Calculated properties

We ran DFT-PBEsol on Ac1 I1 O2 Sr1 (I4mm) and found that its G_H is 17.20 GPa, its aggregate Young's modulus Y (VRH) is 44.42 GPa, its c11 is 92.08 GPa, its c12 is 27.49 GPa, its c13 is 17.07 GPa and its c33 is 40.49 GPa.
We ran DFT (LDA) on Mg1 Sc4 Y5 (P4/mmm) (remark: doubtful: it includes the strain energy of another functional's geometry) and found that its ΔE_f is 0.03 eV/atom.